Calculated properties

Calculations on trigonal CdZn₂S₃ in P3m1 with mBJ yield an average electron effective mass of 0.28 m_e. Calculations on orthorhombic Ge₂SbS₂I₃ in Cmcm (pressurized to 0.5 GPa) with DFT-PBEsol yield an average electron effective mass of 0.21 m_e. With DFT-PBEsol, we obtain for BaSrHfZrO6 in R-3m an average electron effective mass of 0.47 m_e. Calculations on tetragonal CuAlGeSe₄ in I4̄ (ε_biax = +2% in the (100) plane, all other strains zero) with vdW-DF-C09 yield an average electron effective mass of 0.15 m_e. Calculations on rhombohedral Na₂TaNbO₆ in R3 (+0.75% shear deformation between [11̄00] and [0001]) with DFT-PBEsol (remark: doubtful: the k-points may have missed a band edge, or a crossing of bands) yield an average electron effective mass of 2.71 m_e. With DFT (LDA), we obtain for tetragonal HgCd₄S₄Se in I4̄m2 an average electron effective mass of 0.06 m_e. With DFT (r2SCAN), we obtain for Sc2Se3 in Pnma (+1% biaxial strain in the (100) plane) an average electron effective mass of 0.62 m_e. Calculations on monoclinic CuGaSSe in Cc with DFT-PBEsol yield an average electron effective mass of 0.08 m_e. With PBE+D3(BJ), we obtain for hexagonal K₆MgTe₄ in P6₃mc an average electron effective mass of 0.27 m_e. With DFT-PBEsol, we obtain for Y3In2Al2GaN8 in Cm an average electron effective mass of 0.49 m_e. With DFT-PBEsol, we obtain for LaBi3O8 in Cm an average electron effective mass of 2.09 m_e. Calculations on trigonal YYbAl₂O₆ in P3̄m1 (+3.6% shear deformation between [11̄00] and [0001]) with DFT-PBEsol yield an average electron effective mass of 0.39 m_e.